Simulation summary

Q: What does PBEsol give for a (110)-oriented surface of L21 Fe2GaTi (film thickness 8.1 Å) (remark: doubtful)?
A: The electronic density of states near the Fermi level (within about 0.2 eV) is 0.919 states/eV per atom, the spin polarization near the Fermi level is -56.25 % and the largest local magnetic moment (spin contribution) is 1.696 μ_B.

Q: What does HSEsol give for a (10-11) slab of MgPSn (roughly 8 angstroms thick, using the ordered phase's crystallographic axes, outermost tin atoms replaced by lead)?
A: The electronic density of states near the Fermi level (within about 0.2 eV) is 0.413 states/eV per atom.

Q: What does PBEsol give for a (0001)-oriented surface of AgPt2Sc4 (R-3m, no. 166) (film thickness 7.4 Å)?
A: The electronic density of states near the Fermi level (within about 0.2 eV) is 0.659 states/eV per atom.

Task: estimate the r2SCAN result for a (001)-oriented surface of Al2CaGa (Pnma, no. 62) (film thickness 11.3 Å) (remark: doubtful).
Answer: electronic density of states near the Fermi level (within about 0.2 eV) 0.394 states/eV per atom

Task: estimate the r2SCAN+SOC result for the (001) surface of Nb2W8Mo (C2/m) (13.7 Å film).
Answer: electronic density of states near the Fermi level (within about 0.2 eV) 0.656 states/eV per atom

Q: What does r2SCAN give for the (110) surface of NbAu (P4/mmm) (8.0 Å film)?
A: The electronic density of states near the Fermi level (within about 0.2 eV) is 0.940 states/eV per atom.

Task: estimate the HSE06 result for the (110) surface of TiNbWAl (P4mm) (9.2 Å film).
Answer: electronic density of states near the Fermi level (within about 0.2 eV) 0.523 states/eV per atom

Task: estimate the r2SCAN+rVV10 result for a (001)-oriented surface of C4OTi5 (Immm, no. 71) (film thickness 15.2 Å).
Answer: electronic density of states near the Fermi level (within about 0.2 eV) 0.258 states/eV per atom

Q: What does HSE06 give for a (100)-oriented surface of Ni2Sb2Sr (P4/nmm, no. 129) (film thickness 8.9 Å)?
A: The electronic density of states near the Fermi level (within about 0.2 eV) is 0.371 states/eV per atom.

Task: estimate the HSE06 result for a (010)-oriented surface of Al3Cu2Hf2NiSc (Amm2, no. 38) (film thickness 11.1 Å).
Answer: electronic density of states near the Fermi level (within about 0.2 eV) 0.468 states/eV per atom

Task: estimate the HISS result for a (100)-oriented surface of PtRuScSn (I-4m2, no. 119) (film thickness 10.7 Å).
Answer: electronic density of states near the Fermi level (within about 0.2 eV) 0.353 states/eV per atom

Task: estimate the r2SCAN result for the (10-10) surface of Ru5Ir (P-62m) (16.2 Å film).
Answer: electronic density of states near the Fermi level (within about 0.2 eV) 1.147 states/eV per atom

Task: estimate the PBEsol result for a (100) slab of AlCaMgPt2 (t ≈ 10 Å, outermost Al atoms replaced with Ga) (remark: doubtful).
Answer: electronic density of states near the Fermi level (within about 0.2 eV) 0.399 states/eV per atom

Q: What does PBEsol give for the (10-10) surface of Ta2Fe3Co (P63/mmc) (4.1 Å film)?
A: The electronic density of states near the Fermi level (within about 0.2 eV) is 1.524 states/eV per atom, the spin polarization near the Fermi level is -25.16 % and the largest local magnetic moment (spin contribution) is 2.073 μ_B.

Task: estimate the r2SCAN result for a (11-20)-oriented surface of NbO3Sr (R-3c, no. 167) (film thickness 5.7 Å).
Answer: electronic density of states near the Fermi level (within about 0.2 eV) 0.586 states/eV per atom

Q: What does r2SCAN+SOC give for a (110)-oriented surface of PtY5Zn4 (P4/mmm, no. 123) (film thickness 7.5 Å)?
A: The electronic density of states near the Fermi level (within about 0.2 eV) is 0.865 states/eV per atom.